First-principles data

Calculations on an inhibitor layer of (3-aminopropyl)triethoxysilane (bound by APTES + H* → SiC7H18NO2* + C2H6O) on amorphous HfO2 with 6.7 OH/nm² (1.19 nm² slab cell, inhibitor loading 0.8 molecules/nm²) with r2SCAN+rVV10 (remark: one patch of a glass that a learned potential made) yield a highest occupied level of the slab (relative to vacuum) of -5.32 eV and a lowest unoccupied level of the slab (relative to vacuum) of -0.94 eV.